Simulation summary

Compound, Symmetry, Theory, Remark, top zone-centre optical mode [1/cm]
Ni2Fe3, Immm, MACE-MPA-0 (machine-learned potential), without LO-TO splitting, 228
RbAuS₂, "P4/mbm, No. 127", PET-MAD-S 1.6+D3(BJ) (machine-learned potential), without LO-TO splitting, 338